Computed values

optB86b-vdW gives K2PtAs2 (Cmcm) a mean atomic volume of 27 Å³ per atom.